First-principles data

Calculations on a neutral Pb vacancy (V_Pb) in tetragonal Y2Au2Pb (P4_2/mnm, No. 136) (Pb-rich) with r2SCAN (remark: ends as Au on Pb's site beside a vacancy of Au) yield a defect formation energy of 1.8 eV.
Calculations on a neutral La vacancy (V_La) in alpha-ThSi2-type LaGe2 (La-rich) with r2SCAN yield a defect formation energy of 4.0 eV.
With r2SCAN, we obtain for a neutral Si vacancy in Fe3Al2Si4 (Cmcm) (site 4c at 0 0.95 0.25, Si-rich) a defect formation energy of 1.2 eV.
Calculations on a neutral Co vacancy (V_Co) in rhombohedral Co2NiIrAl4 (R-3m, No. 166) (Co-rich) with r2SCAN yield a defect formation energy of 0.8 eV.
With r2SCAN, we obtain for a neutral Pd vacancy (V_Pd) in MnP-type PdSn (Pd-rich) a defect formation energy of 1.5 eV.
Calculations on a neutral B vacancy (V_B) in orthorhombic Ca2Rh5B4 (Fmmm, No. 69) (B-rich) with r2SCAN yield a defect formation energy of 1.6 eV.
Calculations on a neutral O vacancy (V_O) in 6H-Ba3YIr2O9 (site 6h at 0.51 0.02 0.25, O-rich) with r2SCAN yield a defect formation energy of 3.3 eV.
With r2SCAN, we obtain for a neutral Na vacancy (V_Na) in clathrate-I Na4Si23 (site 2a at 0 0 0, Na-rich) a defect formation energy of 0.5 eV.
Calculations on a neutral Sr vacancy in SrNi4Zn8 (I4/mmm) (Sr-rich) with r2SCAN yield a defect formation energy of 1.2 eV.
With r2SCAN, we obtain for a neutral Pd vacancy (V_Pd) in hexagonal NiPdAs (P-62m, No. 189) (Pd-rich) a defect formation energy of 0.2 eV.
With r2SCAN, we obtain for a neutral O vacancy (V_O) in triclinic ordered Hf0.875Zr0.125O2 (P1, No. 1) (site 1a at 0.68 0.43 0.3, O-rich) a defect formation energy of 6.5 eV.
Calculations on a neutral Ag vacancy (V_Ag) in tetragonal AgMg2AlS4 (I-42m, No. 121) (Ag-rich) with r2SCAN yield a defect formation energy of 1.6 eV.
Calculations on a neutral Sr vacancy (V_Sr) in tetragonal Sr5Ge3 (I4/mcm, No. 140) (site 4c at 0 0 0, Sr-rich) with r2SCAN yield a defect formation energy of 1.6 eV.
With r2SCAN, we obtain for a neutral As vacancy (V_As) in tetragonal SrCo2As2 (I4/mmm, No. 139) (As-rich) a defect formation energy of 3.2 eV.
With r2SCAN+rVV10, we obtain for a neutral Te vacancy (V_Te) in rhombohedral PtTe (R-3m, No. 166) (Te-rich) a defect formation energy of 2.4 eV.
Calculations on a neutral Co vacancy (V_Co) in Heusler Co2TaAl (Co-rich) with r2SCAN yield a defect formation energy of 1.8 eV.
With r2SCAN, we obtain for a neutral O vacancy in rock-salt SrO (Fm-3m) (O-rich) a defect formation energy of 6.9 eV.
With r2SCAN, we obtain for a neutral Sr vacancy (V_Sr) in orthorhombic Sr3Au8Ge3 (Pnnm, No. 58) (site 4g at 0.01 0.3 0, Sr-rich) a defect formation energy of 3.2 eV.
Calculations on a neutral Zr vacancy (V_Zr) in rhombohedral ZrFe6Ge4 (R-3m, No. 166) (Zr-rich) with r2SCAN yield a defect formation energy of 2.4 eV.
With r2SCAN, we obtain for a neutral S vacancy in Sm2SCl4 (C2/c) (S-rich) a defect formation energy of 4.6 eV.
With r2SCAN, we obtain for a neutral N vacancy (V_N) in α-Ca3N2 (site 8a at 0 0 0, N-rich) a defect formation energy of 2.6 eV.
With r2SCAN, we obtain for a neutral Si vacancy in Mn2Ga2Si (P-3m1) (Si-rich) a defect formation energy of 1.5 eV.
With r2SCAN, we obtain for a neutral Mn vacancy (V_Mn) in tetragonal MoCr2MnAl2 (P4mm, No. 99) (Mn-rich) a defect formation energy of 1.9 eV.
With r2SCAN+rVV10, we obtain for a neutral Si vacancy in ScSiSe3 (R-3) (Si-rich) a defect formation energy of 2.9 eV.
With r2SCAN+U+rVV10, we obtain for a neutral F vacancy (V_F) in orthorhombic CrF5 (Pbcm, No. 57) (site 4d at 0.02 0.02 0.25, F-rich) a defect formation energy of 1.6 eV.
With r2SCAN, we obtain for a neutral O vacancy (V_O) in monoclinic Ba4La2RuSbO12 (C2/m, No. 12) (site 4i at 0.09 0 0.87, O-rich) a defect formation energy of 4.3 eV.
Calculations on a neutral Sn vacancy in ScFe6Sn6 (P6/mmm) (site 2e at 0 0 0.33, Sn-rich) with r2SCAN (remark: ends as Sc on Sn's site beside a vacancy of Sc) yield a defect formation energy of 1.3 eV.
With r2SCAN, we obtain for a neutral Pt vacancy (V_Pt) in tetragonal EuPt2Si2 (P4/nmm, No. 129) (site 2a at 0.75 0.25 0, Pt-rich) a defect formation energy of 1.9 eV.
With r2SCAN, we obtain for a neutral O vacancy (V_O) in orthorhombic MgSiO3 (Pbca, No. 61) (site 8c at 0.17 0.2 0.72, O-rich) a defect formation energy of 6.0 eV.
With r2SCAN+rVV10, we obtain for a neutral Ba vacancy in BaPtSb (P-6m2) (Ba-rich) a defect formation energy of 4.7 eV.
Calculations on a neutral Ti vacancy (V_Ti) in tetragonal TiCu2P (I4_1/amd, No. 141) (Ti-rich) with r2SCAN yield a defect formation energy of 2.4 eV.
Calculations on a neutral Tl vacancy (V_Tl) in cubic Tl7Ag36Te22 (Fm-3m, No. 225) (site 4a at 0 0 0, Tl-rich) with r2SCAN+rVV10 yield a defect formation energy of 0.9 eV.